Calculated properties

compound, case, functional, remark, NQCC C_Q for ¹⁷O [MHz]
"a-InGaZnO4 (low density, 5.53 g/cc)", "O atom (bonded to 2 Ga and 1 Zn at 1.86 to 2.00 Å), quenched structure 2, no defects", r2SCAN with semicore states, such values missed their lab check; a learned potential made the glass, 4.28